[r2SCAN+rVV10] clean TiN(100), reaction WF6 → WF5* + F* at a full inhibitor layer of aniline (bound by aniline → C6H6N* + ½ H2; 4.5 per nm²), less one molecule per cell,, in-plane cell area 1.78 nm²: transition-state W–F distance (reacting atoms) = 2.91 Å, transition-state W–Ti distance (reacting atoms) = 2.67 Å, transition-state F–Ti distance (reacting atoms) = 2.55 Å